Sr$_3$Li$_4$Si$_2$N$_6$ in Cm, no. 8 was studied in DFT (r2SCAN), where its shear modulus G equals 41 GPa and its elastic modulus (E) equals 104 GPa.
Within DFT (r2SCAN), SbB$_5$As$_4$O$_{20}$ in I$\bar{4}$, no. 82 is found to have a shear modulus G of 41 GPa and an elastic modulus (E) of 98 GPa.
Hf$_9$Al$_2$Hg$_2$N$_6$ in P$\bar{3}$m1, no. 164 was studied in DFT (r2SCAN), where its shear modulus G equals 102 GPa and its elastic modulus (E) equals 258 GPa.
Within DFT (r2SCAN), Zr6O2N5 in R-3m is found to have a shear modulus G of 90 GPa and an elastic modulus (E) of 222 GPa.
SnPdBaS$_4$ in I4/mcm, no. 140 was studied in DFT (r2SCAN), where its shear modulus G equals 15 GPa and its elastic modulus (E) equals 40 GPa.
Within DFT (r2SCAN), TaAlO$_4$ in I4$_1$/a, no. 88 is found to have a shear modulus G of 84 GPa and an elastic modulus (E) of 227 GPa.
alpha-OsP4 in P21/c was studied in DFT (r2SCAN), where its shear modulus G equals 125 GPa and its elastic modulus (E) equals 303 GPa.
VSrSi$_2$O$_6$ in C2/c, no. 15 was studied in r2SCAN+U, where its shear modulus G equals 67 GPa and its elastic modulus (E) equals 171 GPa.
Within DFT (r2SCAN), CdPd$_2$Mn in P2/m, no. 10 is found to have a shear modulus G of 51 GPa and an elastic modulus (E) of 135 GPa.
Within r2SCAN+rVV10, LiGaSe2 in Pna21 is found to have a shear modulus G of 19 GPa and an elastic modulus (E) of 50 GPa.
Within r2SCAN+U, V$_2$CaO$_4$ in P2$_1$/c, no. 14 is found to have a shear modulus G of 101 GPa and an elastic modulus (E) of 257 GPa.
WMo2C3 in P63/mmc was studied in DFT (r2SCAN), where its shear modulus G equals 197 GPa and its elastic modulus (E) equals 499 GPa.
CoTaAs in Pnma, no. 62 was studied in DFT (r2SCAN), where its shear modulus G equals 97 GPa and its elastic modulus (E) equals 254 GPa.
Al2CS in Pna21 was studied in r2SCAN+rVV10, where its shear modulus G equals 73 GPa and its elastic modulus (E) equals 183 GPa.
Within DFT (LDA), SnPdSc in F$\bar{4}$3m, no. 216 is found to have a shear modulus G of 34 GPa and an elastic modulus (E) of 93 GPa.
CsTa2O5F in I-4m2 was studied in DFT (r2SCAN), where its shear modulus G equals 76 GPa and its elastic modulus (E) equals 186 GPa.
Within DFT (r2SCAN), TlGdSe2 in P63/mmc is found to have a shear modulus G of 22 GPa and an elastic modulus (E) of 57 GPa.
Within DFT (r2SCAN), Al$_2$CuRh in Fm$\bar{3}$m, no. 225 is found to have a shear modulus G of 61 GPa and an elastic modulus (E) of 165 GPa.
SnAuPt$_5$Ti$_5$YGe$_5$ in Pmm2, no. 25 was studied in DFT (r2SCAN), where its shear modulus G equals 63 GPa and its elastic modulus (E) equals 164 GPa.
Mo$_2$Cr$_3$O$_{12}$ in Pbcn, no. 60 was studied in DFT (r2SCAN), where its shear modulus G equals 36 GPa and its elastic modulus (E) equals 84 GPa.
CrSrO$_4$ in Ia$\bar{3}$d, no. 230 was studied in r2SCAN+rVV10, where its shear modulus G equals 25 GPa and its elastic modulus (E) equals 64 GPa.
Al$_2$Sr$_2$Ge$_2$Te in R$\bar{3}$m, no. 166 was studied in DFT (r2SCAN), where its shear modulus G equals 36 GPa and its elastic modulus (E) equals 88 GPa.
Ir$_2$Tb$_3$Ge$_3$ in Cmcm, no. 63 was studied in DFT (r2SCAN), where its shear modulus G equals 56 GPa and its elastic modulus (E) equals 144 GPa.
Within DFT (r2SCAN), KZr2CO2 in P-3m1 is found to have a shear modulus G of 93 GPa and an elastic modulus (E) of 228 GPa.
CsLa4Ta5W3O28 in P1 was studied in DFT (r2SCAN), where its shear modulus G equals 25 GPa and its elastic modulus (E) equals 57 GPa.
ordered Mg$_{0.8}$Zn$_{0.2}$S in I4/m, no. 87 was studied in r2SCAN+rVV10, where its shear modulus G equals 57 GPa and its elastic modulus (E) equals 140 GPa.
ZnSrGe in P6$_3$/mmc, no. 194 was studied in DFT (r2SCAN), where its shear modulus G equals 41 GPa and its elastic modulus (E) equals 98 GPa.
SnCa$_2$O$_4$ in Pbam, no. 55 was studied in r2SCAN+rVV10, where its shear modulus G equals 73 GPa and its elastic modulus (E) equals 185 GPa.
Ga$_{11}$Cs$_{27}$Te$_{10}$ in P3, no. 143 was studied in DFT (r2SCAN), where its shear modulus G equals 4 GPa and its elastic modulus (E) equals 10 GPa.
Within DFT (r2SCAN), NiTe2 in Pnnm is found to have a shear modulus G of 29 GPa and an elastic modulus (E) of 78 GPa.
V$_2$OF$_8$ in P$\bar{1}$, no. 2 was studied in r2SCAN+U+rVV10, where its shear modulus G equals 15 GPa and its elastic modulus (E) equals 36 GPa.
BiY$_3$O$_7$ in Pnma, no. 62 was studied in DFT (r2SCAN), where its shear modulus G equals 71 GPa and its elastic modulus (E) equals 180 GPa.